We ran DFT (LDA) on As (Pm-3m) and found that its transverse speed of sound in a polycrystal is 2.550 km/s and its elastic Debye temperature is 313.6 K. Measurements on As (rhombohedral, R-3m) find a Debye temperature of 285 K (mean value).

We ran MACE-MPA-0 (machine-learned potential) on orthorhombic ordered MgSn0.5Si0.5N2 (Aem2) and found that its transverse speed of sound in a polycrystal is 4.046 km/s and its elastic Debye temperature is 576.6 K.

We ran DFT-PBEsol on trigonal GaBN2 (P3m1) and found that its transverse speed of sound in a polycrystal is 5.111 km/s and its elastic Debye temperature is 827.4 K.

We ran DFT-PBEsol on TaRuIrCo (Pmmm) and found that its transverse speed of sound in a polycrystal is 3.163 km/s and its elastic Debye temperature is 439.5 K.

We ran DFT-PBEsol on GaB3As3Sb (Pmm2) and found that its transverse speed of sound in a polycrystal is 3.833 km/s and its elastic Debye temperature is 492.1 K.

We ran MACE-MPA-0 (machine-learned potential) on cubic CoRh (Fd-3m) and found that its transverse speed of sound in a polycrystal is 3.405 km/s and its elastic Debye temperature is 479.9 K.

When Ga3PAsSb (Imm2) is calculated with DFT-PBEsol, the transverse speed of sound in a polycrystal is 2.802 km/s and the elastic Debye temperature is 322.9 K.

When CGe4Si7 (Cm) is calculated with DFT-r2SCAN, the transverse speed of sound in a polycrystal is 4.280 km/s and the elastic Debye temperature is 527.6 K.

We ran non-SCC DFTB (tight binding) on 3C-SiC (F-43m) and found that its transverse speed of sound in a polycrystal is 7.673 km/s and its elastic Debye temperature is 1144 K. When it is measured, the Debye temperature is 1200 K (3C). When SiC (phase not stated) is measured, the transverse speed of sound is 7.54 km/s (ceramic, armour-grade tile, density 3.152 g/cm3, ultrasonic).

We ran GFN1-xTB (tight binding) on zinc-blende aluminium arsenide (F-43m) and found that its transverse speed of sound in a polycrystal is 2.655 km/s and its elastic Debye temperature is 317.2 K. Experiment gives it a Debye temperature of 400 K (sphalerite).

We ran r2SCAN+D3(BJ) on ZrSe2 (I41/amd) and found that its transverse speed of sound in a polycrystal is 2.530 km/s and its elastic Debye temperature is 280.8 K.

When trigonal TiScN2 (P-3m1) is calculated with PET-OMat-S (machine-learned potential), the transverse speed of sound in a polycrystal is 5.851 km/s and the elastic Debye temperature is 879.5 K.

We ran DFT-PBEsol on monoclinic CuCoZr2 (Pm) and found that its transverse speed of sound in a polycrystal is 1.884 km/s and its elastic Debye temperature is 250.5 K.

We ran DFT-PBE on AlGaP2 (P-4m2) and found that its transverse speed of sound in a polycrystal is 3.944 km/s and its elastic Debye temperature is 473.2 K.

We ran DFT (LDA) on orthorhombic HgCu2SiTe4 (Ama2) and found that its transverse speed of sound in a polycrystal is 1.875 km/s and its elastic Debye temperature is 208.3 K.

When rhombohedral ordered AlP0.75As0.25 (R3m) is calculated with DFT-PBE, the transverse speed of sound in a polycrystal is 4.122 km/s and the elastic Debye temperature is 490.5 K.